## La4SiPSe2 (space group P2/m)
r²SCAN+rVV10 results
phosphorus 3p band centre (filled states only, Fermi level at zero): -2.44 eV
electron occupation of the 4p subshell per selenium atom: 4.5
selenium 4p band centre (filled states only, Fermi level at zero): -3.93 eV

## La4SbAs2P (space group P2/m)
r²SCAN+rVV10 results
antimony 5p band centre (filled states only, Fermi level at zero): -1.51 eV
electron occupation of the 4s subshell per arsenic atom: 1.6
arsenic 4s band centre (filled states only, Fermi level at zero): -9.65 eV
electron occupation of the 4p subshell per arsenic atom: 3.9
arsenic 4p band centre (filled states only, Fermi level at zero): -1.66 eV
electron occupation of the 3p subshell per phosphorus atom: 4.0

## GaSm3C (space group Pm-3m)
r2SCAN meta-GGA results
carbon 2p band centre (filled states only, Fermi level at zero): -1.84 eV

## Mn5GaS8 (space group F-43m)
r2SCAN meta-GGA results
sulfur 3p band centre (filled states only, Fermi level at zero): -3.55 eV

## Sn5PSe4 (space group I4/mmm)
r²SCAN+rVV10 results
selenium 4p band centre (filled states only, Fermi level at zero): -3.49 eV

## Sc2CBi (space group R-3m)
r2SCAN meta-GGA results
bismuth 6p band centre (filled states only, Fermi level at zero): -3.20 eV

## Zn2SiAs3 (space group Imm2)
r2SCAN meta-GGA results
arsenic 4p band centre (filled states only, Fermi level at zero): -2.79 eV

## Fe12Yb2P7 (space group P-6)
r2SCAN meta-GGA results
phosphorus 3p band centre (filled states only, Fermi level at zero): -5.16 eV

## Ba2GeBiAs (space group P2_1/m)
r²SCAN+rVV10 results
arsenic 4p band centre (filled states only, Fermi level at zero): -2.02 eV

## BiBa2SbSe5 (space group Cmc2_1)
r²SCAN+rVV10 results
antimony 5s band centre (filled states only, Fermi level at zero): -9.17 eV
electron occupation of the 5p subshell per antimony atom: 2.5
electron occupation of the 4p subshell per selenium atom: 4.9
selenium 4p band centre (filled states only, Fermi level at zero): -3.07 eV

## NiYBaTe3 (space group C2/m)
r²SCAN+rVV10 results
tellurium 5s band centre (filled states only, Fermi level at zero): -11.32 eV
electron occupation of the 5p subshell per tellurium atom: 4.9
tellurium 5p band centre (filled states only, Fermi level at zero): -3.00 eV

## CuSnGeTe3 (space group P21/m)
r²SCAN+rVV10 results
germanium 4s band centre (filled states only, Fermi level at zero): -7.52 eV
electron occupation of the 4p subshell per germanium atom: 2.2
electron occupation of the 5s subshell per tellurium atom: 1.8
tellurium 5s band centre (filled states only, Fermi level at zero): -11.15 eV
electron occupation of the 5p subshell per tellurium atom: 4.3
tellurium 5p band centre (filled states only, Fermi level at zero): -2.71 eV

## EuTe (space group Pm-3m)
r²SCAN+rVV10 results
tellurium 5p band centre (filled states only, Fermi level at zero): -2.99 eV

## La4AsTeSe2 (space group P2/m)
r²SCAN+rVV10 results
selenium 4p band centre (filled states only, Fermi level at zero): -4.36 eV

## LaAsS (space group I4/mmm)
r2SCAN meta-GGA results
arsenic 4p band centre (filled states only, Fermi level at zero): -2.37 eV
electron occupation of the 3p subshell per sulfur atom: 4.7
sulfur 3p band centre (filled states only, Fermi level at zero): -2.59 eV

## MoNpC2 (space group Pnma)
r2SCAN meta-GGA results
carbon 2p band centre (filled states only, Fermi level at zero): -3.49 eV